First-principles data

Within r2SCAN, an O atom (bonded to 2 In, 1 Ga and 1 Zn; 2.15 Å from the defect) at an O vacancy with one H 6.0 Å away (charge -1; as H on metal; the missing O was bonded to 1 In and 2 Ga; the metals nearest to the vacant site are In at 2.0 Å, Zn at 2.3 Å, Ga at 2.5 Å, Ga at 3.0 Å and In at 3.1 Å) in In-Ga-Zn oxide (amorphous, 2:3:1 metal atomic ratio) (remark: not checked against measurements; a learned potential made the glass; it may ionize in a larger cell; metals trap two of the electrons, and in HSE06 such forms are almost never as stable as charge +1; without the cell's charged background, about 0.2 eV higher per unit of positive charge; with the core hole its sign may differ) is found to have a ΔEB(O 1s, initial state) with respect to the pristine-film O average of 0.13 eV and a defect-induced initial-state shift in the O 1s binding energy of the same atom of 0.68 eV.
Within r2SCAN, an O atom (neighbours Ga at 1.90 Å (which has 5 O), Zn at 1.99 Å (3 O), In at 2.20 Å (5 O), In at 2.22 Å (5 O); 2.56 Å from the defect) at interstitial H (charge -1; as H on metal; nearest metals Zn at 1.8 Å, In at 1.9 Å, Ga at 2.9 Å, Zn at 2.9 Å and In at 3.1 Å) in In-Ga-Zn oxide (amorphous, 1:4:1 metal atomic ratio) (remark: not checked against measurements; a learned potential made the glass; usually not the lowest form at this charge; without the cell's charged background, about 0.2 eV higher per unit of positive charge; with the core hole its sign may differ) is found to have a ΔEB(O 1s, initial state) with respect to the pristine-film O average of -0.47 eV and a defect-induced initial-state shift in the O 1s binding energy of the same atom of -0.50 eV.
Within r2SCAN, an O atom (bonded to 1 In and 2 Ga; 3.52 Å from the defect) at an O vacancy with one H 3.6 Å away (charge -1; as H on metal; the missing O was bonded to 2 In and 1 Ga; the metals nearest to the vacant site are Zn at 1.5 Å, In at 1.9 Å, Zn at 2.1 Å, Zn at 2.6 Å and Ga at 3.0 Å) in a-InGaZnO4 obtained at a quenching rate of 270 K ps⁻¹ (remark: not checked against measurements; a learned potential made the glass; metals trap two of the electrons, and in HSE06 such forms are almost never as stable as charge +1; includes a lasting rearrangement of the glass; without the cell's charged background, about 0.2 eV higher per unit of positive charge; with the core hole its sign may differ) is found to have a ΔEB(O 1s, initial state) with respect to the pristine-film O average of -0.49 eV and a defect-induced initial-state shift in the O 1s binding energy of the same atom of -0.11 eV.
An O atom (bonded to 3 Ga; 2.93 Å from the defect) at an O vacancy (charge 0; the missing O was bonded to 3 Ga; nearest metals Ga at 1.5 Å, Ga at 2.0 Å, Ga at 2.1 Å, In at 3.5 Å and Ga at 3.7 Å) in amorphous In-Ga oxide (In:Ga = 1:5) was studied in r2SCAN (remark: not checked against measurements; a learned potential made the glass; with the core hole its sign may differ), where its ΔEB(O 1s, initial state) with respect to the pristine-film O average equals 0.15 eV and its defect-induced initial-state shift in the O 1s binding energy of the same atom equals 0.07 eV.
Within r2SCAN, an O atom (bonded to 2 Ga and 1 Zn; 2.75 Å from the defect) at interstitial H (charge -1; as H on metal; nearest metals Ga at 1.7 Å, Zn at 1.7 Å, Ga at 3.0 Å, Ga at 3.1 Å and Ga at 3.2 Å) in amorphous gallium zinc oxide with an atomic Ga:Zn ratio of 5:1 (remark: not checked against measurements; a learned potential made the glass; usually not the lowest form at this charge; includes a lasting rearrangement of the glass; without the cell's charged background, about 0.2 eV higher per unit of positive charge; with the core hole its sign may differ) is found to have a ΔEB(O 1s, initial state) with respect to the pristine-film O average of -0.48 eV and a defect-induced initial-state shift in the O 1s binding energy of the same atom of -0.31 eV.
Within r2SCAN, an O atom (bonded to 2 In and 2 Zn; to 2 In and 1 Zn without the defect; 2.79 Å from the defect) at an O vacancy (charge 0; the missing O was bonded to 2 In and 2 Zn; nearest metals In at 1.7 Å, Zn at 1.7 Å, In at 2.4 Å, Zn at 2.7 Å and Zn at 3.1 Å) in amorphous In-Ga-Zn oxide (In:Ga:Zn = 5:1:6) (remark: not checked against measurements; a learned potential made the glass; with the core hole its sign may differ) is found to have a ΔEB(O 1s, initial state) with respect to the pristine-film O average of -0.18 eV and a defect-induced initial-state shift in the O 1s binding energy of the same atom of 0.19 eV.
Within r2SCAN, an O atom (bonded to 1 In and 2 Ga; 3.63 Å from the defect) at an O vacancy (charge 0; the missing O was bonded to 1 In and 2 Ga; nearest metals Ga at 1.4 Å, In at 1.9 Å, Ga at 2.2 Å, In at 3.6 Å and Ga at 3.7 Å) in amorphous indium gallium oxide with an atomic In:Ga ratio of 1:1 (remark: not checked against measurements; a learned potential made the glass; with the core hole its sign may differ) is found to have a ΔEB(O 1s, initial state) with respect to the pristine-film O average of 0.35 eV and a defect-induced initial-state shift in the O 1s binding energy of the same atom of -0.09 eV.
Within r2SCAN, an O atom (bonded to 4 In; to 3 In without the defect; 2.74 Å from the defect) at interstitial H (charge -1; as H on metal; nearest metals In at 1.9 Å, In at 2.0 Å, In at 2.9 Å, In at 3.1 Å and In at 3.3 Å) in amorphous indium zinc oxide with an atomic In:Zn ratio of 5:1 (remark: not checked against measurements; a learned potential made the glass; usually not the lowest form at this charge; includes a lasting rearrangement of the glass; without the cell's charged background, about 0.2 eV higher per unit of positive charge; with the core hole its sign may differ) is found to have a ΔEB(O 1s, initial state) with respect to the pristine-film O average of -0.51 eV and a defect-induced initial-state shift in the O 1s binding energy of the same atom of 0.07 eV.